r²SCAN predicts that tetragonal sodium cobalt nitride (NaCoN) (space group #129) has a formation enthalpy of 0.06 eV atom⁻¹. r²SCAN+rVV10 predicts that LiAuS (space group Cmcm) has a formation enthalpy of -0.72 eV atom⁻¹. GGA-PBEsol gives hexagonal vanadium manganese aluminum carbide (V2Mn2AlC3) (space group #194) a formation enthalpy of -0.40 eV atom⁻¹. r²SCAN predicts that triclinic copper titanium oxide (Cu3TiO4) (space group #2) has a formation enthalpy of -1.61 eV atom⁻¹. r²SCAN gives triclinic SrAlSbTe4 (space group #2) a formation enthalpy of -0.75 eV atom⁻¹. r²SCANh predicts that tetragonal lithium tantalum sulfide (Li3TaS4) (space group #121) has a formation enthalpy of -1.39 eV atom⁻¹. HSE06+D3 gives Hf2CCl2 (space group P-3m1) a formation enthalpy of -1.66 eV atom⁻¹. HSE predicts that rhombohedral thallium yttrium chloride (TlY2Cl7) (space group #148) has a formation enthalpy of -2.16 eV atom⁻¹. r²SCAN gives orthorhombic MgV2Rh5Pd4 intermetallic (space group #25) a formation enthalpy of -0.38 eV atom⁻¹. r²SCAN predicts that cubic BaTl intermetallic (space group #221) has a formation enthalpy of -0.51 eV atom⁻¹. r²SCAN predicts that cubic ordered Cs0.5Na0.5TaO3 (space group #225) has a formation enthalpy of -2.71 eV atom⁻¹. r²SCAN+rVV10 predicts that rhombohedral chromium molybdenum iodide (CrMoI6) (space group #146) has a formation enthalpy of -0.51 eV atom⁻¹.